Calculated properties

rVV10 run on Hf2TiS2Se4 [P3m1], -4.5% (0001) biaxial strain (remark: without LO-TO splitting) finished: ω_max(Γ) = 335 cm^-1